1. Si(100)-(2×1), with one H on each dimer atom, etch step (*Si)2(*SiH)CH + HCl(g) → (*Si)2CH2 + *SiHCl (HCl breaking the C-Si dimer bond; C in place of the reacting Si atom), 1.18 nm² cell: HSE06-D3(BJ)//r²SCAN+rVV10 (remark: its k-points omit Γ, so the gap may be too wide) calculated pre-reaction bandgap of the thin slab with surface states 2.08 eV, slab HOMO energy vs. vacuum before the reaction step -5.43 eV, lowest unoccupied level of the slab relative to the vacuum level before reaction -3.35 eV, calculated band gap of the thin slab at the transition state, including surface states 2.16 eV, calculated band gap of the thin slab with adsorbed products, including surface states 2.16 eV